Formula; Case; Functional; Remark; Formation energy of substitutional Rh on the Si site (referenced to the elemental solids) [eV]
Rh_Si defect 4.6 Å beneath the Si/Ti-terminated (131) surface of C54 TiSi2; indexed with a < b < c; r2SCAN+rVV10 on rescaled rev-vdW-DF2 geometries; the same calculation in rev-vdW-DF2 missed its lab check on pure metals; 1.05